{"compound": "Pd₇Ni₅", "system": "thin film exposing the (100) face, about 11 Å thick, with Au for the outermost Ni", "method": "DFT-HSE06", "remark": "doubtful", "electron work function [eV]": 4.84}
{"compound": "ZrPd₆Si₄", "space_group": "P-6m2, No. 187", "system": "point defect Ni_Pd (4-fold site), 1 in 18", "method": "DFT-HSE06", "mean density of states in a window of roughly ±0.4 eV centred on EF [states/eV per atom]": 0.311}
{"compound": "KScSeTe", "space_group": "R3m", "system": "neutral Sc-on-K antisite, 28-atom cell", "method": "DFT-r2SCAN", "total spin moment ms of the cell [μB]": 1.997, "largest atomic spin magnetic moment [μB]": 0.663}
{"compound": "MgAg₂SiSSe₃", "space_group": "Cm, No. 8", "method": "PBEsol+D3(BJ)", "calculated smallest direct gap [eV]": 0.863}
{"compound": "ZrW₂MoS₈", "space_group": "Cm, No. 8", "method": "HSE06+D3(BJ)", "mean density of states in a window of roughly ±0.4 eV centred on EF [states/eV per atom]": 0.158}
{"compound": "L12 PtNi₃", "system": "point defect Al_Pt, 1 in 8", "method": "PBEsol+DMFT", "long-time d-shell moment in the paramagnet (maximum over sites) [μB]": 0.316, "largest instantaneous d-shell magnetic moment [μB]": 1.055}
{"compound": "cubic BaZrO₃", "space_group": "Pm-3m, No. 221", "system": "point defect Rh_Zr, 1 in 7", "method": "GAM", "total spin moment ms of the cell [μB]": 0.999, "largest atomic spin magnetic moment [μB]": 0.588}
{"compound": "Cs3Li3As2", "space_group": "R-3m", "system": "S substituting for As, 1 in 8", "method": "DFT-HSE06", "calculated widest DOS gap near the Fermi level EF [eV]": 1.681, "calculated electronic gap between occupied and empty levels [eV]": 0.000}
{"compound": "In₃GaAl₂As₆", "space_group": "Cm, No. 8", "method": "r2SCAN+rVV10", "calculated widest DOS gap near the Fermi level EF [eV]": 0.820, "calculated electronic gap between occupied and empty levels [eV]": 0.820}
{"compound": "Mg₂PdAu₆(010)", "space_group": "C2/m, No. 12", "system": "7.9 Å film", "method": "EAM (force field)", "E_surf [J/m^2]": 0.93}
{"compound": "Re₆Fe₆Al₃Ga", "space_group": "Fmm2, No. 42", "method": "PBEsol+DMFT", "calculated electronic band gap [eV]": 0.00}
{"compound": "Al₅GaSe₆", "space_group": "Cm, No. 8", "method": "PET-OMat-S+D3(BJ) (machine-learned potential)", "formation energy [eV per atom]": -0.64}
{"compound": "Cs₂PtHgBr₆", "space_group": "I4/mmm, No. 139", "system": "neutral point defect V_Br (next to 1 Hg), 30-atom cell, from the pure elements", "method": "DFT-PBEsol", "defect formation enthalpy ΔHf [eV]": 1.61}
{"compound": "HfGeO₄", "space_group": "P2₁/c, No. 14", "method": "r2SCAN+rVV10", "calculated electronic band gap [eV]": 3.28}
{"compound": "CaCuCl4", "space_group": "I4/mcm", "method": "DFT-PBEsol", "calculated electronic band gap [eV]": 0.00}
{"compound": "Pt₄Ni₅", "system": "thin film exposing the (100) face, about 8 Å thick ({110} on the underlying cubic axes), with Co for the outermost Ni", "method": "optPBE-vdW", "calculated electronic band gap [eV]": 0.00}
{"compound": "Pt5Ni3Ge7Si", "space_group": "Pm", "system": "As substituting for Ge (site 7 of 7), 1 in 21", "method": "DFT-PBEsol", "substitution energy [eV]": 0.38}
{"compound": "SnTe₃(110)", "space_group": "P4/mmm, No. 123", "system": "12.6 Å film", "method": "DFT-HSE06", "remark": "doubtful: it includes the strain energy of another functional's geometry", "E_surf [J/m^2]": 0.11}
{"compound": "Ge₂ZnO₂BrCl", "space_group": "P-1, No. 2", "method": "SCAN0", "calculated electronic band gap [eV]": 4.35}
{"compound": "NiCo₂Te₄", "space_group": "I4₁/amd, No. 141", "system": "neutral point defect Niᵢ, 28-atom cell", "method": "rMS-RPBEl", "mean density of states in a window of roughly ±0.4 eV centred on EF [states/eV per atom]": 0.391}
{"compound": "Be₂CdSe₃", "space_group": "Cc, No. 9", "method": "SevenNet-l3i5 (machine-learned potential)", "mean atomic volume [Å^3/atom]": 20.9}
{"compound": "FrRb₄H₅", "space_group": "Immm, No. 71", "system": "point defect O_H (site 1 of 3), 1 in 15", "method": "DFT-HSE06", "substitution energy [eV]": -1.10}
{"compound": "La₄Pt", "space_group": "I4/m, No. 87", "system": "point defect Ag_Pt, 1 in 5", "method": "HSE03", "mean density of states in a window of roughly ±0.4 eV centred on EF [states/eV per atom]": 1.149}
{"compound": "CaScHf₂N₄", "space_group": "Imma, No. 74", "method": "DFT-PBEsol", "formation energy [eV per atom]": -1.86}